Simulation summary

Al<sub>2</sub>NiPt (100) in P2<sub>1</sub>, monoclinic, 14.2 Å thick film
functional: DFT (r2SCAN)
remark: doubtful: it includes the strain energy of another functional's geometry
specific surface energy: 1.70 J m⁻²

Zr2N2ClBr in R3m
functional: DFT (LDA)
B<sub>0</sub>: 60 GPa

pentatitanium trisilicide (Ti<sub>5</sub>Si<sub>3</sub>) in P6<sub>3</sub>/mcm, hexagonal
functional: DFT (r2SCAN)
density of states N(E) averaged over approximately E<sub>F</sub> ± 0.4 eV: 0.634 states/eV per atom

platinum digermanide (PtGe<sub>2</sub>), (010) thin film, about 12 Å thick, with aluminum in place of the outermost germanium
functional: DFT (PBEsol)
mean NN distance: 2.467 angstrom
height difference Δz between the highest and lowest atoms: 10.38 angstrom
distance from a substituted site to the nearest host atom in the film: 2.439 angstrom

ZnHg<sub>2</sub>Cd<sub>2</sub>S<sub>5</sub> (100) in Imm2, orthorhombic, 4.1 Å thick film
functional: rSCAN
ionization potential (IP): 5.92 eV

B<sub>2</sub>NP in Cm, monoclinic, neutral Va<sub>B</sub> (site 6 of 6), 24-atom supercell, referenced to the pure elements
functional: DFT (PBEsol)
formation energy: 2.76 eV

Zn<sub>3</sub>HgCdS<sub>5</sub> in R3m, rhombohedral
functional: DFT (PBEsol)
formation enthalpy: -0.61 eV/atom

C15 Laves phase BaPd2 in Fd-3m, neutral N interstitial, 24-atom cell
functional: DFT (r2SCAN)
maximum atomic displacement in the host lattice: 0.226 angstrom